Computed values

Q: What does r2SCAN+D4 give for Pt2GaGeSe8 (C2/m)?
A: The crystallographic density D_x is 7.53 g/cm3, the signed distance to the hull of all other phases (positive above) is 58 meV per atom and the total density of states (TDOS) at E_F is 0.29 per eV per atom.

Task: estimate the r²SCAN result for In2 Na1 Pb2 Pd1 (Cmcm).
Answer: crystallographic density D_x 8.38 g/cm3, E_coh 2.88 eV/atom and total density of states (TDOS) at E_F 0.29 per eV per atom